Computed values

| crystal | symmetry | case | theory | remark | surface energy per unit area [J/m2] |
|---|---|---|---|---|---|
| indium aluminum phosphide (In3Al2P5) | C2 | (100)-oriented surface, 4.5 Å film | MS0 | doubtful: it includes the strain energy of another functional's geometry | 1.12 |
| intermetallic Fe6PtPdNi2 | P4mm | (110)-oriented surface, 3.7 Å film | DFT-PBEsol | - | 2.42 |
| intermetallic ZrMnPt2 | I-4m2 | (100)-oriented surface, 3.9 Å film | DFT-HSE06 | doubtful: it includes the strain energy of another functional's geometry | 1.59 |
| sodium gallium germanide (Na5GaGe2) | P2_1/m | (100)-oriented surface, 11.1 Å film | PET-OMat-S (machine-learned potential) | - | 0.31 |
| indium gallium sulfide (InGaS2) | C2/c | (010)-oriented surface, 11.9 Å film | DFT-PBEsol | - | 0.24 |
| intermetallic Ru2CoNi2Al3 | R3m | (11-20)-oriented surface, 6.1 Å film | SevenNet-0 (machine-learned potential) | - | 1.87 |
| yttrium silver selenide (YAgSe2) | P-3m1 | (11-20)-oriented surface, 12.1 Å film | DFT (LDA) | doubtful: it includes the strain energy of another functional's geometry | 0.73 |
| intermetallic Mg2LaZn2 | I4/mmm | (100)-oriented surface, 6.5 Å film | DFT-HSE06 | doubtful: it includes the strain energy of another functional's geometry | 0.95 |
| lead tin sulfide (Pb2SnS3) | Immm | (001)-oriented surface, 18.6 Å film | DFT-PBEsol | - | 0.44 |
| intermetallic La5Cu4Zn | P4/mmm | (101)-oriented surface, 7.1 Å film | vdW-DF | doubtful: it includes the strain energy of another functional's geometry | 1.21 |
| intermetallic NiAuIn2 | P-3m1 | (10-10)-oriented surface, 14.4 Å film | DFT-PBEsol | - | 0.91 |
| FrGaSSe | P-1 | (100)-oriented surface, 11.1 Å film | DFT-PBEsol | - | 0.37 |